Calculated properties

| compound | space group | case | theory | remark | result |
|---|---|---|---|---|---|
| m-hafnium dioxide | - | Zr dopant on a Hf site next to a Sc dopant on a Hf site, charge +1, spin 1, about C1 symmetry, nucleus: O with 3 Hf at 2.04 to 2.20 Å, 4.03 Å from the atom with the most spin | HSE06 | - | isotropic ¹⁷O hyperfine constant A<sub>iso</sub> -9.80 MHz; ¹⁷O anisotropic HFCC A<sub>aniso</sub> (A∥ = A<sub>iso</sub> + 2A_aniso) -8.72 MHz; ¹⁷O nuclear quadrupole coupling e²Qq/h -2.15 MHz; EFG asymmetry (V<sub>xx</sub> − V<sub>yy</sub>)/V<sub>zz</sub> 0.77; spin-up minus spin-down electron count in the atom's Voronoi cell 0.101 electrons; local s-channel spin population (PAW-sphere projection) 0.003 electrons |
| ordered Hf<sub>0.5</sub>Zr<sub>0.5</sub>O<sub>2</sub> | Pc, #7 | Co dopant on a Hf site, polar orthorhombic phase, Hf and Zr in alternate (001) planes, charge -3, spin 1, about C1 symmetry, nucleus: O with 1 Hf at 1.98 Å, 1 Zr at 2.04 Å and 1 Co at 2.09 Å, 2.09 Å from the atom with the most spin | HSE06 | - | isotropic ¹⁷O hyperfine constant A<sub>iso</sub> -13.0 MHz; ¹⁷O anisotropic HFCC A<sub>aniso</sub> (A∥ = A<sub>iso</sub> + 2A_aniso) -1.92 MHz; ¹⁷O nuclear quadrupole coupling e²Qq/h -1.78 MHz; EFG asymmetry (V<sub>xx</sub> − V<sub>yy</sub>)/V<sub>zz</sub> 0.65; spin-up minus spin-down electron count in the atom's Voronoi cell 0.011 electrons; local s-channel spin population (PAW-sphere projection) 0.003 electrons |
| theta-aluminium oxide | C2/m, #12 | Si dopant on an Al site next to a Mg dopant on an Al site, charge -1, spin 1/2, on the Al site with 4 O at a mean 1.77 Å and the Al site with 6 O at a mean 1.93 Å, about C1 symmetry, nucleus: O with 1 Si at 1.71 Å and 2 Al at 1.87 to 1.90 Å, 1.71 Å from the atom with the most spin | r2SCAN on HSE06 geometries | this charge is never the stable one; in a test radical the isotropic part was over 25% off the all-electron value | isotropic ¹⁷O hyperfine constant A<sub>iso</sub> -122 MHz; ¹⁷O anisotropic HFCC A<sub>aniso</sub> (A∥ = A<sub>iso</sub> + 2A_aniso) -9.73 MHz |
| monoclinic zirconium oxide | P2<sub>1</sub>/c, #14 | interstitial O next to a Ta dopant on a Zr site, charge 0, spin 1/2, about C1 symmetry, nucleus: O with 2 O at 2.03 to 2.30 Å and 3 Zr at 2.11 to 2.38 Å, part of the defect and with the most spin | DD-PBE0 on HSE06 geometries | this charge is never the stable one | isotropic ¹⁷O hyperfine constant A<sub>iso</sub> -54.1 MHz; ¹⁷O anisotropic HFCC A<sub>aniso</sub> (A∥ = A<sub>iso</sub> + 2A_aniso) -93.4 MHz; ¹⁷O nuclear quadrupole coupling e²Qq/h -8.14 MHz; spin-up minus spin-down electron count in the atom's Voronoi cell 0.577 electrons |